DFT results

According to ωB97M-V//ωB97X-D3(BJ), gaseous V(HCOO)Cl3 has a ground-state spin multiplicity of 2. At the ωB97M-V//ωB97X-D3(BJ) level, gaseous Ni(acac)(CH3) (acac: acetylacetonate) shows a ground-state spin multiplicity of 3. According to ωB97M-V//ωB97X-D3(BJ), gaseous W(CO)4(py)⁺ (cation of: tetracarbonyl(pyridine)tungsten) has a ground-state spin multiplicity of 2. At the ωB97M-V//ωB97X-D3(BJ) level, gaseous Ni(tmeda)F2 (tmeda: tetramethylethylenediamine) shows a ground-state spin multiplicity of 3. According to ωB97M-V//ωB97X-D3(BJ), gaseous PdF(acac)⁺ (cation of: (acetylacetonato)fluoropalladium) has a ground-state spin multiplicity of 2. According to ωB97M-V//ωB97X-D3(BJ), gaseous Ti(CH2)(CH3)Cp2 has a ground-state spin multiplicity of 2.